Simulation summary

At the TASK level, a (0001) film of IrZn2Ge (about 8 Å thick (on the ordered crystal's own axes), with Hg for the outermost Zn) shows a density of states within about 0.2 eV of the Fermi level of 0.416 states/eV per atom.
At the MACE-MPA-0 (machine-learned potential) level, TaMo₅Ir₆ in Pmm2 shows a volume of 15.2 Å³/atom.